When the (010) surface of Ga (Cmce) (11.6 Å film) is calculated with DFT (LDA) (remark: doubtful), the electronic DOS in a window of about ±0.2 eV centered on the Fermi energy is 0.559 states/eV per atom.
When the (11-20) surface of La2Al2I (P63/mmc) (6.5 Å film) is calculated with r2SCAN+SOC, the electronic DOS in a window of about ±0.2 eV centered on the Fermi energy is 0.784 states/eV per atom.